Computed values

Formula, Symmetry, Case, Method, Remark, Effective mass of electrons [mₑ], measured
In6O12W, "R-3, no. 148", "(0001) biaxial strain, ε = +4.5%", PBEsol, -, 0.24, -
CuPt-ordered Ga0.5Al0.5As, -, "uniaxial ε_[0001] = +1.5%, ε⊥ = 0", r2SCAN, -, 0.08, -
BInNP, "P-6m2, no. 187", -, rVV10, -, 0.27, -
CdSnTe4Tl2, "I-42m, no. 121", +0.75% uniaxial strain parallel to [110], LDA, doubtful, 0.17, -
rhombohedral S2W, -, -, vdW-DF-C09, -, 0.53, -
PbPdF4, I4/mcm, -, PBEsol, -, 1.12, -
AlBiCa2O6, "Fm-3m, no. 225", 6 GPa, r2SCAN, -, 0.28, -
BiLiO2, "R-3m, no. 166", -, PBE, -, 0.38, -
CaO8Pt3Zn, "R3m, no. 160", -, PBEsol, -, 1.24, -
O2Si, "Pna21, no. 33", -, PBEsol, -, 0.53, "O2Si (amorphous): electron mass = 0.5 m_e (film, tunnelling effective mass, thermally grown thin oxide, Fowler-Nordheim tunnelling)"
Ag3Cu5O4, "Cm, no. 8", "(001) biaxial strain, ε = +3%", PBEsol, doubtful: the gap is so narrow that the bands may be inverted, 0.83, -
ordered Hf0.5Zr0.5Se2, "P21/m, no. 11", -, optB88-vdW, -, 0.35, -
MoSe2, -, "two-dimensional structure, uniaxial strain of +2.4% in the sheet plane, transverse to the shortest primitive vector, no Poisson relaxation", PBEsol, -, 0.50, -
CdMgO4Pb2, "I4mm, no. 107", "(001) biaxial strain, ε = +0.8%", r²SCAN+rVV10, -, 0.38, -
SSeW, -, "two-dimensional structure, both in-plane lattice constants changed by +1%", r2SCAN, -, 0.30, -
ordered AlP0.875As0.125, "Cm, no. 8", "(010)-plane biaxial strain: +2%, cell clamped out of plane", GLLB-SC, doubtful, 0.23, -
Mg4O8SnZr, "F-43m, no. 216", -, r2SCAN, -, 0.36, -
ordered Sn0.5Si0.5O2, "P21, no. 4", "(010) biaxial strain, ε = -0.5%", PBEsol, -, 0.53, -
rhombohedral BaO3Ti, "R3m, no. 160", "(10-10)-plane biaxial strain: +1.6%, cell clamped out of plane", PBE, -, 2.21, unstrained BaO3Ti (P4mm): electron mass = 6.5 m_e
AlBNP, "P-6m2, no. 187", -, optB86b-vdW, -, 0.22, -
BiSbSe3, Pmc21, -, SCAN, doubtful, 0.25, -
HfSnCl8, P2, "-4.5% uniaxial strain along [100], other dimensions held", PBE+D3(BJ), -, 2.28, -
spinel CdAl2O4, Fd-3m, -1.6% uniaxial strain along [001], PBEsol, -, 0.30, -
Cd5HgS3Se3, "Cm, no. 8", "(001) biaxial strain, ε = +3%", PBE, -, 0.05, -